Computed values

## tantalum sulfide TaS₂, two-dimensional structure, parallel-stacked bilayer with S in the hollow position
DFT (LDA) results
density of states within about 0.2 eV of the Fermi level: 0.746 states/eV per atom

## SnSeTe, sheet, two layers, turned 180°, Te over Sn
DFT (LDA) results
density of states within about 0.2 eV of the Fermi level: 0.368 states/eV per atom

## HfSeTe, two-dimensional structure, parallel bilayer, Te-on-Hf stacking
PBE+D3(BJ) results
density of states within about 0.2 eV of the Fermi level: 0.216 states/eV per atom
binding energy of the two layers: 0.390 J/m²